PBEsol run on Cu2GeO2 (C2/c) finished: cell volume per atom = 12.4 Å^3/atom